Computed values

| crystal | symmetry | method | remark | result |
|---|---|---|---|---|
| LaSbO4 | Cmmm | HSE06 | - | me* 0.37 m_e |
| F6 Ge1 Li1 Na1 | P312, #149 | r2SCAN | without LO-TO splitting | ω_max(Γ) 616 1/cm |